Calculated properties

rhombohedral Sn₂AsP (space group R3̄m); DFT (r2SCAN); DOS at EF with SOC 0.31 per eV per atom